{"compound": "Sc2CoAs", "space_group": "Amm2", "system": "-2.4% biaxial strain in the (010) plane", "method": "PBEsol+DMFT", "largest paramagnetic-state d-shell local moment at long times [μB]": 0.269, "largest instantaneous d-shell magnetic moment [μB]": 1.431, "mass enhancement m*/m": 1.277}
{"compound": "CrB-type NbB", "space_group": "Cmcm", "system": "+2% (010) biaxial strain", "method": "PBEsol+DMFT", "largest paramagnetic-state d-shell local moment at long times [μB]": 0.000, "largest instantaneous d-shell magnetic moment [μB]": 1.684, "mass enhancement m*/m": 1.073}
{"compound": "NbPtSe2Te2", "space_group": "P-3m1", "method": "PBEsol+DMFT", "largest paramagnetic-state d-shell local moment at long times [μB]": 0.256, "largest instantaneous d-shell magnetic moment [μB]": 1.776, "mass enhancement m*/m": 1.153}
{"compound": "tetragonal Fe8Ag", "space_group": "I4/mmm", "system": "-3.6% biaxial strain in (001), no Poisson relaxation", "method": "PBEsol+DMFT", "largest paramagnetic-state d-shell local moment at long times [μB]": 1.687, "largest instantaneous d-shell magnetic moment [μB]": 2.290}
{"compound": "cubic MnCu2Ga", "space_group": "Fm-3m", "system": "initially in the Fm-3m phase", "method": "PBEsol+DMFT", "largest paramagnetic-state d-shell local moment at long times [μB]": 3.442, "largest instantaneous d-shell magnetic moment [μB]": 3.594}
{"compound": "AgCrP2S6", "space_group": "P2/c", "method": "PBEsol+DMFT", "remark": "not the ground state", "largest paramagnetic-state d-shell local moment at long times [μB]": 3.143, "largest instantaneous d-shell magnetic moment [μB]": 3.350}
{"compound": "monoclinic CoNi2Cu5", "space_group": "C2/m", "method": "PBEsol+DMFT", "largest paramagnetic-state d-shell local moment at long times [μB]": 1.420, "largest instantaneous d-shell magnetic moment [μB]": 1.757, "mass enhancement m*/m": 3.658}
{"compound": "Rb3RhO4", "space_group": "I4/mmm", "system": "-1% uniaxial strain along [100]", "method": "PBEsol+DMFT", "remark": "doubtful: the differences between the cells may be largely numerical noise or rounding", "largest paramagnetic-state d-shell local moment at long times [μB]": 0.507}